D022 NbPd₃, (110) plane strained biaxially by -1% by optB86b-vdW => density of states within about 0.2 eV of the Fermi level 0.490 states/eV per atom, mean Fermi velocity 4.483 10⁵ m/s, energy relative to the unstrained cell 3.847 meV/atom, mean in-plane stress, positive in tension -3.996 GPa
RbAs (#63), fixed CsAs cell by DFT (PBEsol) => density of states within about 0.2 eV of the Fermi level 0.392 states/eV per atom
AgCu₅ (#123), +1.5% [110] uniaxial strain by WC => density of states within about 0.2 eV of the Fermi level 0.299 states/eV per atom, energy relative to the unstrained cell -0.100 meV/atom, uniaxial stress, positive in tension -0.244 GPa
ZrNbCGe (#164) by DFT-LDA => density of states within about 0.2 eV of the Fermi level 0.369 states/eV per atom
SrAuZnSi2 (I-4m2) by OFR2 => density of states within about 0.2 eV of the Fermi level 0.229 states/eV per atom
1T-VTe2 (P-3m1) by rVV10 => density of states within about 0.2 eV of the Fermi level 0.879 states/eV per atom, mean Fermi velocity 1.855 10⁵ m/s, spin polarisation near the Fermi level 74.14 %, largest spin moment on one atom 1.355 μB
hexagonal Pd₂Ge (#189) by optB88-vdW => density of states within about 0.2 eV of the Fermi level 0.251 states/eV per atom
SrCaRh₄Sn₄ (#65), -1.5% [001] uniaxial strain by TM => density of states within about 0.2 eV of the Fermi level 0.397 states/eV per atom
LaPt₂In₂B (#123) by HSE06 hybrid DFT => density of states within about 0.2 eV of the Fermi level 0.469 states/eV per atom
TiTa₃C₂P₂ (#156), fixed TiV₃C₂P₂ cell by HSE03+SOC => density of states within about 0.2 eV of the Fermi level 0.204 states/eV per atom
HgS (#225), fixed PbS cell by rVV10 => density of states within about 0.2 eV of the Fermi level 0.706 states/eV per atom, mean Fermi velocity 4.000 10⁵ m/s
AlPd₂Ga (#63), fixed MgPd₂Ga cell by r²SCAN+SOC => density of states within about 0.2 eV of the Fermi level 0.322 states/eV per atom
MoAl₂ (#10), fixed TiAl₂ cell by WC => density of states within about 0.2 eV of the Fermi level 0.760 states/eV per atom
CaAg₂Ga (#166) by HSE06 hybrid DFT => density of states within about 0.2 eV of the Fermi level 0.309 states/eV per atom, mean Fermi velocity 10.06 10⁵ m/s, shear modulus (Hill average) 22.53 GPa, Young's modulus (Hill average) 57.09 GPa, elastic constant C11 113.6 GPa, elastic constant C12 41.24 GPa
In₄AlAs₃Sb₂ (#160), (0001) plane strained biaxially by +0.75% by DFT (PBEsol) => density of states within about 0.2 eV of the Fermi level 0.041 states/eV per atom, energy relative to the unstrained cell 1.060 meV/atom, mean in-plane stress, positive in tension 0.756 GPa
RuWCN (#109), fixed TiWCN cell by HSE06 hybrid DFT => density of states within about 0.2 eV of the Fermi level 0.587 states/eV per atom
SrAuCuSi₂ (#119) by r²SCAN+SOC => density of states within about 0.2 eV of the Fermi level 0.300 states/eV per atom
Rh₃PtAl₄ (#47), external pressure of 3 GPa by BEEF-vdW => density of states within about 0.2 eV of the Fermi level 0.285 states/eV per atom
Zr₂BTe (#166) by r2SCAN meta-GGA => density of states within about 0.2 eV of the Fermi level 0.414 states/eV per atom, mean Fermi velocity 5.135 10⁵ m/s, Drude plasma energy (mean over directions) 4.007 eV, Drude plasma energy (in the basal plane) 4.805 eV, Drude plasma energy (along c) 1.413 eV, resistivity times mean free path, ρλ (mean over directions) 16.90 10⁻¹⁶ Ω m²
Rh3Cu (P4/mmm) by DFT (PBEsol) => density of states within about 0.2 eV of the Fermi level 1.009 states/eV per atom, shear modulus (Hill average) 127.2 GPa, Young's modulus (Hill average) 326.6 GPa, elastic constant C11 448.5 GPa, elastic constant C12 133.4 GPa, elastic constant C13 198.6 GPa
Sc2SnSb (R-3m) by DFT-LDA => density of states within about 0.2 eV of the Fermi level 0.400 states/eV per atom, mean Fermi velocity 5.783 10⁵ m/s, shear modulus (Hill average) 25.65 GPa, Young's modulus (Hill average) 68.82 GPa, elastic constant C11 101.8 GPa, elastic constant C12 46.33 GPa
Pt₄Ag (#87) by HSE06 hybrid DFT => density of states within about 0.2 eV of the Fermi level 0.530 states/eV per atom
Li2CdIn (F-43m) by r2SCAN meta-GGA => density of states within about 0.2 eV of the Fermi level 0.249 states/eV per atom, mean Fermi velocity 11.26 10⁵ m/s, Drude plasma energy (mean over directions) 6.751 eV, resistivity times mean free path, ρλ (mean over directions) 12.67 10⁻¹⁶ Ω m²
VRu₂Zn (#225), external pressure of 10 GPa by r2SCAN meta-GGA => density of states within about 0.2 eV of the Fermi level 0.822 states/eV per atom, mean Fermi velocity 3.531 10⁵ m/s